{"formula": "tetragonal MoSi₂", "sg": "I4/mmm", "case": "interstitial phosphorus (Pᵢ) diffusion, on the way P takes a site of Si and pushes that atom out", "xc": "r²SCAN+rVV10 on rescaled r²SCAN geometries", "remark": "not checked against measurements", "migration barrier for diffusion in three dimensions (without zero-point energy) [eV]": 1.48, "migration barrier for diffusion in three dimensions (with zero-point energy from r2SCAN) [eV]": 1.46}
{"formula": "orthorhombic Ni₂Si", "sg": "Pnma", "case": "interstitial chlorine (Clᵢ) diffusion", "xc": "r2SCAN", "remark": "not checked against measurements; the small cell strains the interstitial, raising its energy; the small cell strains the saddle, raising its energy; an unconverged hop may be higher", "migration barrier for diffusion in three dimensions (without zero-point energy) [eV]": 0.82, "migration barrier for diffusion in three dimensions (with zero-point energy) [eV]": 0.82}
{"formula": "cubic Pd", "sg": "Fm3̄m", "case": "interstitial argon (Arᵢ) diffusion, at rest Ar takes a site of Pd and pushes that atom out", "xc": "r2SCAN", "remark": "not checked against measurements; run without spin, though r2SCAN would give the crystal moments; the small cell strains the interstitial, raising its energy; the small cell strains the saddle, raising its energy; a lower path may have been missed; reaching this path from the most stable site may cost more", "migration barrier for diffusion in three dimensions (without zero-point energy) [eV]": 0.24, "migration barrier for diffusion in three dimensions (with zero-point energy) [eV]": 0.24}